HISS+SOC predicts that monoclinic Mo3TeS2Se3 [Cm] (remark: doubtful: it includes the strain energy of another functional's geometry) has a ΔH_mix relative to MoSSe (Cm) and MoTeSe (Cm) of 1.58 meV atom⁻¹.